Computed values

Crystal  Space group  Method  Mean atomic volume [Å³ per atom]
ScAgSSe  R3m  GAM  23.9